formula & space group & case & functional & remark & result \\
\hline
tetragonal Co$_{2}$PtNi$_{9}$ & P4/mmm & Cu-on-Ni substitution (site 1 of 4), dopant: Cu, 11.1% & WC & - & average DOS within approximately ±0.4 eV of the Fermi level 1.345 states/eV per atom; DOS spin polarization near E$_{F}$ -64.20 %; net μ$_{spin}$ per cell 8.713 μB; largest local magnetic moment (spin contribution) 1.755 μB \\
NiCu3 & P4/mmm & neutral Ni-on-Cu antisite (next to 12 Cu), 32-atom cell & r2SCAN & - & average DOS within approximately ±0.4 eV of the Fermi level 0.762 states/eV per atom \\
cubic RuCoGa$_{2}$ & Fm$\bar{3}$m & neutral Ga-site vacancy, 32-atom supercell & PBEsol & - & average DOS within approximately ±0.4 eV of the Fermi level 0.946 states/eV per atom \\
tetragonal PtPd$_{6}$Au & P4/mmm & neutral Pd-site vacancy (next to 4 Au and 8 Pd), 32-atom supercell & HISS & - & average DOS within approximately ±0.4 eV of the Fermi level 0.895 states/eV per atom \\
trigonal Hf$_{3}$S$_{5}$Te & P3m1 & - & rVV10 & doubtful & average DOS within approximately ±0.4 eV of the Fermi level 0.211 states/eV per atom \\
trigonal YIrBi & P31m & Hf-on-Y substitution, 1 out of 9 & vdW-DF3-opt1 & - & average DOS within approximately ±0.4 eV of the Fermi level 0.482 states/eV per atom \\
tetragonal MgZn$_{2}$Al$_{2}$ & I4/mmm & - & TM & doubtful: the cell isn't fully relaxed & average DOS within approximately ±0.4 eV of the Fermi level 0.299 states/eV per atom \\
Ti2Ni3CuAl2 & P3m1 & Ag substituting for Ni (next to 3 Al, 1 Cu, 3 Ni and 4 Ti), 1 in 12 & r2SCAN+rVV10 & - & average DOS within approximately ±0.4 eV of the Fermi level 0.516 states/eV per atom \\